With r2SCAN, we obtain for Nb5TaTiN7 (space group #107) ([001], [100] shear strain component = +3.6%) a density of states within about 0.4 eV of the Fermi level of 0.432 states/eV per atom.